Relaxed structures from a DFT study of the gas-phase protolysis NbH3Cp2 + HCOOH → NbH2(HCOO)Cp2 + H2

They can include metastable forms and fragments. Learned potentials proposed many of the starting structures.

A free molecule (11 C, 13 H, 1 Nb and 2 O atoms, singlet), relaxed in ωB97X-D3(BJ):
27
pbc="F F F"
Nb -0.282 0.231 0.206
C -2.33 -0.856 -0.317
H -3.249 -0.287 -0.434
C -1.437 -1.231 -1.358
H -1.52 -0.938 -2.401
C -0.369 -1.955 -0.8
H 0.499 -2.321 -1.346
C -0.615 -2.078 0.603
H 0.002 -2.623 1.314
C -1.836 -1.42 0.901
H -2.331 -1.389 1.869
C 2.123 0.127 0.275
H 2.644 -0.531 -0.418
C 1.802 1.475 0.036
H 2.025 2.02 -0.877
C 1.048 1.968 1.135
H 0.653 2.976 1.241
C 0.959 0.921 2.105
H 0.519 1.001 3.096
C 1.605 -0.219 1.562
H 1.725 -1.179 2.061
H -1.16 0.557 1.612
H -1.447 1.495 0.455
O -0.449 1.376 -1.623
C 0.266 1.046 -2.649
H 0.089 1.711 -3.527
O 1.067 0.122 -2.722
